DFT results

Compound & Symmetry & System & Method & Frequency below which phonons contribute 50% of κL [cm⁻¹] & Frequency below which phonons contribute 90% of κL [cm⁻¹] \\
\hline
TeSe₂ & C2 & at 600 K & r²SCAN+rVV10 & 35 & 66 \\
Hg₃OCl₄ & P2₁3 & at 300 K & DFT-r2SCAN & 15 & 29 \\
ordered GaSb₀.₅P₀.₅ & I4̄2d & at 600 K & DFT-r2SCAN & 49 & 91 \\
Be₂MgS₃ & Cc & at 600 K & DFT-r2SCAN & 81 & 235 \\
α-GeTe & R3m & at 300 K & r²SCAN+rVV10 & 56 & 126 \\
corundum-type Nb₂Mg₄O₉ & - & at 600 K & DFT-r2SCAN & 85 & 204 \\
PdSe₂O₅ & C2/c & at 600 K & r²SCAN+rVV10 & 42 & 210 \\
Al₈C₃N₄ & R3̄m & at 600 K & DFT-r2SCAN & 174 & 373 \\